First-principles data

r2SCAN run on KZnBe3F9 (space group P-6c2) finished: bulk modulus = 53 GPa
r2SCAN run on FeSi-type AuBe finished: bulk modulus = 160 GPa
r²SCAN+U run on cubic SrVO3 finished: bulk modulus = 193 GPa
r²SCAN+U run on Ba2MnCrO6 (space group C2/m) finished: bulk modulus = 89 GPa